formula & symmetry & case & theory & remark & net unpaired spin inside the atomic Voronoi polyhedron [electrons] \\
\hline
monoclinic HfO2 & P21/c & C on O's site next to Ti on Hf's site, charge +1, spin 1/2, on the O site with 3 Hf at a mean 2.08 Å, about C1 symmetry, nucleus: Hf with 6 O at 2.03 to 2.24 Å and 1 C at 2.68 Å, 2.68 Å from the atom with the most spin & DD-PBE0 on HSE06 geometries & this charge is never the stable one & 0.016 \\